DFT results

(10-10) surface of wurtzite (P63mc) ZnO, with water at a chemical potential of -1.0 eV from a free molecule's energy at 0 K, lowest termination found by r²SCAN+rVV10 (remark: this method missed its lab check) -> γ<sub>s</sub> 0.81 J/m²